DFT results

Compound; Symmetry; Functional; Result
(100) cubic Rb₃Pd₄F₁₂ surface; Im-3m, no. 229; r2SCAN+rVV10; surface energy 0.5 J/m²
orthorhombic TaCoB; Pmmn, no. 59; DFT (r2SCAN); "largest atomic moment 1.15 μB; magnetisation 0.00 T; size of the spin polarisation at Fermi level 0.00 %; lead of parallel spins over the best other order -21 meV per magnetic atom"